Simulation summary

With r²SCAN, we obtain for InGeNbO6 (space group P42nm) a number of electrons in occupied 5s states per In atom of 0.5, a normalized first moment of the occupied In 5s projected density of states about the VBM of -5.48 eV, a number of electrons in occupied 5p states per In atom of 0.7, a normalized first moment of the occupied In 5p projected density of states about the VBM of -3.77 eV, a number of electrons in occupied 4s states per Ge atom of 0.6 and a normalized first moment of the occupied Ge 4s projected density of states about the VBM of -7.88 eV. With r²SCAN, we obtain for Mg6PdCu2 (space group Immm) a number of electrons in occupied 4d states per Pd atom of 9.7, a DOS-weighted average of E − E_F over occupied Pd 4d states of -3.10 eV, a number of electrons in occupied 3d states per Cu atom of 9.9 and a DOS-weighted average of E − E_F over occupied Cu 3d states of -3.34 eV. With r²SCAN, we obtain for Ti2NiAl (space group P4/mmm) a number of electrons in occupied 3d states per Ti atom of 3.0, a DOS-weighted average of E − E_F over occupied Ti 3d states of -1.78 eV, a number of electrons in occupied 3d states per Ni atom of 8.8, a DOS-weighted average of E − E_F over occupied Ni 3d states of -2.38 eV, a number of electrons in occupied 3p states per Al atom of 2.5 and a DOS-weighted average of E − E_F over occupied Al 3p states of -3.10 eV. Calculations on CeGa2Al2 (space group I4/mmm) with r²SCAN yield a number of electrons in occupied 4p states per Ga atom of 2.3, a DOS-weighted average of E − E_F over occupied Ga 4p states of -3.38 eV, a number of electrons in occupied 3p states per Al atom of 1.9 and a DOS-weighted average of E − E_F over occupied Al 3p states of -4.12 eV. With r²SCAN, we obtain for ordered Mn3Ge0.5Si0.5 (space group P4/mmm) a number of electrons in occupied 3d states per Mn atom of 5.8, a DOS-weighted average of E − E_F over occupied Mn 3d states of -2.76 eV, a number of electrons in occupied 4s states per Ge atom of 1.5, a DOS-weighted average of E − E_F over occupied Ge 4s states of -10.01 eV, a number of electrons in occupied 4p states per Ge atom of 3.4 and a DOS-weighted average of E − E_F over occupied Ge 4p states of -4.36 eV. Calculations on RhPt2Cu8 (space group C2/m) with r²SCAN yield a number of electrons in occupied 4d states per Rh atom of 8.7, a DOS-weighted average of E − E_F over occupied Rh 4d states of -2.09 eV, a number of electrons in occupied 5d states per Pt atom of 9.2, a DOS-weighted average of E − E_F over occupied Pt 5d states of -3.26 eV, a number of electrons in occupied 3d states per Cu atom of 9.8 and a DOS-weighted average of E − E_F over occupied Cu 3d states of -2.68 eV. With r²SCAN, we obtain for aramayoite (Ag3BiSb2S6) a number of electrons in occupied 4d states per Ag atom of 9.9, a normalized first moment of the occupied Ag 4d projected density of states about the VBM of -3.23 eV, a number of electrons in occupied 6s states per Bi atom of 2.0, a normalized first moment of the occupied Bi 6s projected density of states about the VBM of -10.43 eV, a number of electrons in occupied 6p states per Bi atom of 2.2 and a number of electrons in occupied 5s states per Sb atom of 1.8. Calculations on Pb2Br3Cl (space group C2/m) with r2SCAN+rVV10 yield a number of electrons in occupied 6s states per Pb atom of 2.0, a normalized first moment of the occupied Pb 6s projected density of states about the VBM of -6.08 eV, a number of electrons in occupied 6p states per Pb atom of 1.3, a number of electrons in occupied 4p states per Br atom of 5.4, a normalized first moment of the occupied Br 4p projected density of states about the VBM of -1.26 eV and a number of electrons in occupied 3p states per Cl atom of 5.5.